Simulation summary

Q: What does transition-state theory on rev-vdW-DF2//r2SCAN+rVV10 give for the reaction O-H* + Ru(EtCp)2 → O-Ru(EtCp)* + EtCpH (Ru(EtCp)2 = bis(ethylcyclopentadienyl)ruthenium) at a full inhibitor layer of (dimethylamino)dimethyl(3,3,3-trifluoropropyl)silane (bound by SiMe2(C2H4CF3)(NMe2) + H* → SiC5H10F3* + C2H7N; 2.1 per nm²) on amorphous SiO2 with 4.1×10¹⁴ OH/cm² (surface cell area 1.45 nm², p = 10 Pa) (remark: not checked against measurements; an unconfirmed saddle; one patch of a glass that a learned potential made; the separated products may be too high; the slab has a lower form; with estimated vibrations)?
A: The log10 of the net rate per site in s⁻¹, ignoring competing reactions (150 °C) is -30.3, the log10 of the net rate per site in s⁻¹, ignoring competing reactions (250 °C) is -25.2 and the log10 of the net rate per site in s⁻¹, ignoring competing reactions (350 °C) is -21.6.

Q: What does transition-state theory on optB88-vdW//r2SCAN+rVV10 give for tris(acetylacetonato)ruthenium adsorbed on a full inhibitor layer of bis(dimethylamino)dimethylsilane (bound by SiMe2(NMe2)2 → SiC6H17N2* + ½ H2; 1.9 per nm²) on bare ruthenium(0001) (lateral cell area: 1.57 nm²) (remark: not checked against measurements; with estimated vibrations)?
A: The Arrhenius activation energy of molecular desorption (250 °C) is 1.31 eV, the log10 of the rate constant of molecular desorption in s⁻¹ (150 °C) is 3.9, the log10 of the rate constant of molecular desorption in s⁻¹ (250 °C) is 6.9 and the log10 of the rate constant of molecular desorption in s⁻¹ (350 °C) is 9.0.

Q: What does transition-state theory on ωB97M-V//r2SCAN+rVV10 give for GaCl3 adsorbed on amorphous HfO2 with 6.7×10¹⁴ OH/cm² (surface cell area 1.19 nm², p = 10 Pa) (remark: not checked against measurements; includes a surface proton's move; one patch of a glass that a learned potential made)?
A: The log10 of the equilibrium fractional coverage by the intact molecule, ignoring reactions (250 °C) is 0.0.

Task: estimate the RPBE//r2SCAN+rVV10 result for the reaction C3H4F3S* → C3H3F3 + SH* at a full inhibitor layer of CF3C2H4SH (bound by CF3C2H4SH → C3H4SF3* + ½ H2; 6.1 per nm²) on bare tungsten(110) (lateral cell area: 1.48 nm²) (remark: r2SCAN+rVV10 missed its lab check on layers' densities and losses; a lower path may exist; from a constrained structure, not a true saddle; the products lie above the transition state; the saddle may be that of another motion).
Answer: activation barrier 1.60 eV

Task: estimate the r2SCAN+rVV10 result for the reaction Mo(NMe2)3* + H2 → MoH(NMe2)2* + HNMe2 on amorphous MoO3 with 4.1 OH per nm² (a model of molybdenum's native oxide), carrying the product of O-H* + Mo(NMe2)4 → O-Mo(NMe2)3* + HNMe2 (1.46 nm² cell) (remark: not checked against measurements; a spin crossing wasn't calculated; its electronic state is in doubt; one patch of a glass that a learned potential made; the precursor's own reaction is doubtful).
Answer: transition-state energy (relative to the separated reactants) 0.93 eV

Task: estimate the optB88-vdW//r2SCAN+rVV10 result for the reaction Ru(PhEt)(Et-chd) → C16H21Ru* + H* (by C-H scission; Ru(PhEt)(Et-chd) = (1-ethyl-1,4-cyclohexadiene)(ethylbenzene)ruthenium) on bare Cu(111) (1.48 nm² cell) (remark: not checked against measurements).
Answer: reaction energy (from the separated reactants to the adsorbed products) -0.26 eV

Q: What does rev-vdW-DF2//r2SCAN+rVV10 give for the reaction Ru(chd)(CO)3 → C9H7O3Ru* + H* (by C-H scission, on the surface's metal atoms; Ru(chd)(CO)3 = tricarbonyl(1,3-cyclohexadiene)ruthenium) at a full inhibitor layer of ethanol (bound by EtOH → C2H5O* + ½ H2; 6.7 per nm²) on clean TiN(100) (lateral cell area: 1.78 nm²) (remark: not checked against measurements; from a constrained structure, not a true saddle)?
A: The transition-state energy (relative to the separated reactants) is 3.31 eV and the shift of the transition-state energy by the inhibitor (inhibited less uninhibited surface, each at its best site) is 3.17 eV.

Task: estimate the transition-state theory on rev-vdW-DF2//r2SCAN+rVV10 result for the reaction [C6H7N]* + MoCl5 → [C6H7N]·MoCl5 at a full inhibitor layer of aniline (bound by aniline → aniline*; 0.9 per nm²) on amorphous Al2O3 with 7.2 F per nm² (1.11 nm² cell, gas at 10 Pa) (remark: not checked against measurements; one patch of a glass that a learned potential made; the slab has a lower form; with estimated vibrations).
Answer: log10 of the rate constant of the reaction from the adsorbed state in s⁻¹ (400 °C) 4.4

Q: What does r2SCAN+rVV10 give for HfCl4 adsorbed on Si0.5Ge0.5(100) with OH on each dimer's Si and H on its Ge, on alternate sides of the row (lateral cell area: 1.22 nm²) (remark: one random arrangement of the alloy)?
A: The change in the cell's dipole moment on adsorption (positive if its positive end points outward) is -0.53 e Å, the zero-point correction to the adsorption energy is 0.03 eV and the harmonic entropy of adsorption (250 °C, 1 bar) is -177 J/(mol K).

Q: What does transition-state theory on r2SCAN+rVV10 give for the reaction C8H17S* + H2 → OctSH + H* at a full inhibitor layer of 1-octanethiol (bound by OctSH → C8H17S* + ½ H2; 5.9 per nm²) on bare Mo(110) (1.54 nm² cell, gas at 10 Pa) (remark: this method missed its lab check on layers' densities and losses)?
A: The Arrhenius activation energy of desorption of the gaseous product (250 °C) is 2.57 eV, the log10 of the prefactor of desorption of the gaseous product in s⁻¹ (250 °C) is 21.3 and the log10 of the rate constant of desorption of the gaseous product in s⁻¹ (250 °C) is -3.5.